Simulation summary

Compound & System & Method & Remark & Result \\
\hline
amorphous SiO$_{2}$ after drying, with 1.4 free OH/nm² and exposed, strained Si centers & C atom (bonded to H and 2 C; one of 5 alike) of intact adsorbed PhSH, surface coverage 0.69 nm⁻² & r²SCAN ΔSCF on r²SCAN+rVV10 geometries & not checked against measurements; one small patch, and a learned potential made the glass; the surface is metastable, as it has a lower form & core-level C 1s binding-energy shift (relative to C bonded to H and 2 C in gaseous PhSH, 1.39 and 1.39 Å from its heavy neighbours) 0.42 eV; initial-state part of the C 1s shift (relative to C bonded to H and 2 C in gaseous PhSH, 1.39 and 1.39 Å from its heavy neighbours) 1.12 eV; final-state (screening) part of the C 1s shift (relative to C bonded to H and 2 C in gaseous PhSH, 1.39 and 1.39 Å from its heavy neighbours) -0.70 eV \\
hydroxyl-terminated α-Al$_{2}$O$_{3}$(0001) at a bridging OH coverage of 15.3 nm⁻² & C atom (in C2H6AlO; bonded to 3 H and C) of the adsorbed product of the step O-AlEt2* + H2O → O-AlEt(OH)* + C2H6 (earlier: AlEt3 monomer binds at O-H and loses Et as C2H6), surface coverage 0.73 nm⁻² & PBEsol ΔSCF on r²SCAN+rVV10 geometries & not checked against measurements; the product may have lower forms & C 1s binding energy shift relative to C bonded to 3 H and C in gas-phase AlEt3 -1.43 eV \\